Simulation summary

As on Ga's site near the interface of Al2O3 on As-terminated In0.5Ga0.5As(001), 8.4 Å into the In0.5Ga0.5As from interface 2, the lower As-terminated (001) face of In0.5Ga0.5As against Al2O3, at a site bonded to 4 As
functional: HISS
remark: one site in one model; shallow levels aren't counted
most stable defect charge state with the Fermi energy at the valence-band maximum of In0.5Ga0.5As: 2 e
stable charge state at the CBM of In0.5Ga0.5As: 0.00 e